First-principles data

According to DFT-PBEsol, the neutral S vacancy (site 2 of 7) in Mg4Zn4S7Se in Pm, no. 6 (relative to the pure elements, supercell of 32 atoms) has a formation energy of 3.8 eV. According to HSE06+D3, a free-standing 2D crystal of PbZnSeTe in P3m1, no. 156 (thickness of 2 layers) has a theoretical band gap of 1.3 eV. At the DFT-PBEsol level, Ba4Mn3NiAs4N2 in P1, no. 1 (remark: doubtful) shows a theoretical band gap of 0.0 eV. At the DFT-PBEsol level, the (001) surface plane of Ir2Co in C2/m, no. 12 (12.0 Å thick film) shows a work function of 5.4 eV. At the DFT-r2SCAN level, ZnSe in Cm, no. 8 shows a lattice constant a of 6.935 Å, a lattice constant b of 4.004 Å and a lattice constant c of 19.79 Å. At the DFT (LDA) level, a neutral Ca vacancy in SrCaAuAl in Amm2 (24-atom cell, from the pure elements) (remark: doubtful: it includes the strain energy of another functional's geometry) shows a formation energy of 2.3 eV. At the vdW-DF2 level, Mg2Rh6C in Fm-3m, no. 225 shows a density of states within about 0.2 eV of the Fermi level of 0.735 states/eV per atom. At the DFT-PBEsol level, the (100) surface plane of YPt2GaGe in P4/nmm, no. 129 (4.1 Å thick film) shows a surface energy of 1.2 J/m2. At the r2SCAN+D3(BJ) level, a sheet of Hf3TaSe4Te4 in Cm (2 layers) shows a cleavage energy of 0.4 J/m2. According to AM05, the (11-20) surface plane of Hf2Ta2CN3 in P-3m1, no. 164 (7.7 Å thick film) has a density of states within about 0.2 eV of the Fermi level of 0.542 states/eV per atom. At the mBEEF level, Mg4La2AuAg in Amm2 shows a density of states within about 0.4 eV of the Fermi level of 0.628 states/eV per atom. At the DFT-HSE06 level, the (100) surface plane of SrMgGaGe2 in I-4m2, no. 119 (6.5 Å thick film) shows a work function of 3.8 eV. At the HISS level, a free-standing 2D crystal of HfTiV2Se8 (remark: doubtful: this k-mesh is coarse for a metal) shows a work function of 6.2 eV. At the rVV10 level, a Se dopant on a Te site (3-fold site) in SnSb2Te4 in R-3m, no. 166 (1 of 16 replaced) shows a substitution energy of -0.1 eV. At the rev-vdW-DF2+U level, the neutral Sc vacancy in ScCr2AlO6 in R3, no. 146 (cell size N_atoms = 40) shows a net spin moment of the cell of 21 μB and a largest spin moment on one atom of 2.979 μB. At the PET-OMat-S (machine-learned potential) level, the (11-20) surface plane of YScSe2 in P-3m1, no. 164 (9.5 Å thick film) shows a surface energy of 0.8 J/m2.